HfSbTe (space group Immm)
functional: HSE06
D_calc: 9.43 g cm⁻³
decomposition energy (negative if stable): -18 meV atom⁻¹